First-principles data

According to r²SCAN molecular dynamics, the recoil ejection of Cl from the surface of hydroxylated α-Al2O3(0001), with 15.3 bridging OH per nm², then modified (added HCl: 0.7 per nm²) (kick along the outward normal to the Cl atom, which has no covalent bonds to the surface and is outermost, 1.37 nm² cell at 0 K, one trajectory after a recoil of 6.084 eV) has a force on Cl at 10.3 fs (positive back toward the surface) of 1.41 eV/Å, a force on Cl at 19.3 fs (positive back toward the surface) of 1.26 eV/Å, a force on Cl at 28.3 fs (positive back toward the surface) of 1.07 eV/Å, a force on Cl at 38.8 fs (positive back toward the surface) of 0.85 eV/Å and a force on Cl at 50.8 fs (positive back toward the surface) of 0.67 eV/Å.
According to r²SCAN molecular dynamics, the recoil ejection of Cl from the surface of initially bare TiN(111), ending in Ti, then modified (N replaced by 3 Cl: 3.2 per nm²) (kick along the outward normal to the Cl atom, which has 3 Cl-Ti bonds to the surface and is outermost, 0.93 nm² cell at 0 K, one trajectory after a recoil of 5.047 eV) has a force on Cl at 107.48 fs (positive back toward the surface) of 0.38 eV/Å.
According to r²SCAN molecular dynamics, the recoil ejection of Cl from the surface of aminated monoclinic HfO2(001), with 3.8 bridging NH2 and 3.8 bridging OH per nm², then modified (added HCl: 1.9 per nm²) (kick along the outward normal to the Cl atom, which has 2 Cl-Hf bonds to the surface and lies 0.96 Å below the highest atom, 1.06 nm² cell at 0 K, one trajectory after a recoil of 6.975 eV) has a force on Cl at 8.68 fs (positive back toward the surface) of 1.16 eV/Å, a force on Cl at 17.68 fs (positive back toward the surface) of 1.08 eV/Å, a force on Cl at 26.68 fs (positive back toward the surface) of 0.92 eV/Å, a force on Cl at 35.68 fs (positive back toward the surface) of 0.84 eV/Å, a force on Cl at 46.18 fs (positive back toward the surface) of 0.78 eV/Å and a force on Cl at 55.18 fs (positive back toward the surface) of 0.74 eV/Å.